Calculated properties

HSE06 on r2SCAN geometries predicts that a Ga atom (neighbours O at 1.81, 1.83 and 1.88 Å; H at 1.65 Å; nearest metal Ga at 3.11 Å; 1.65 Å from the defect) at an O vacancy holding one H (charge +1; as H on metal; the missing O was bonded to 3 In and 1 Ga; nearest metals Ga at 1.9 Å, In at 2.2 Å, In at 2.4 Å, In at 2.6 Å and Zn at 3.3 Å) in InGaZnO4 (amorphous, low density, 5.53 g/cm³) (remark: such values missed their lab check; a learned potential made the glass; includes a lasting rearrangement of the glass) has a ⁷¹Ga C_Q of -15.5 MHz and an asymmetry η_Q of the quadrupole coupling tensor of 0.33.